MnNbZn<sub>4</sub> (F-43m, #216), lattice parameters set to TiNbZn<sub>4</sub> values; SCAN; density of electronic states g(E) within roughly 0.2 eV on either side of the Fermi level 0.395 states/eV per atom; spin polarisation in the vicinity of the Fermi level 29.60 %; largest local spin magnetic moment μ<sub>spin</sub> 3.596 μB